According to MACE-MPA-0 (machine-learned potential), Ti2Pt2Ni2InAl (P-4m2) has a ΔE<sub>f</sub> of -0.69 eV per atom.
At the TPSS level, Zr<sub>3</sub>NbN<sub>2</sub> (No. 38) (remark: doubtful: it includes the strain energy of another functional's geometry) shows a ΔE<sub>f</sub> of -1.22 eV per atom.
At the RPA@r2SCAN level, LiTiPtIn (No. 216) shows a ΔE<sub>f</sub> of -0.71 eV per atom.
According to N12, In<sub>3</sub>BN<sub>2</sub>P<sub>2</sub> (No. 6) has a ΔE<sub>f</sub> of 0.07 eV per atom.
At the PBEsol level, BaPbTi<sub>2</sub>O<sub>6</sub> (No. 25) shows a ΔE<sub>f</sub> of -2.81 eV per atom.
According to r2SCAN+D3(BJ)+SOC, In3As2 (R-3m) has a ΔE<sub>f</sub> of -0.18 eV per atom.
At the r2SCAN level, Pb2GeSSe2 (Imm2) shows a ΔE<sub>f</sub> of -0.47 eV per atom.
At the HSE06 level, WInO<sub>4</sub> (No. 12) shows a ΔE<sub>f</sub> of -1.85 eV per atom.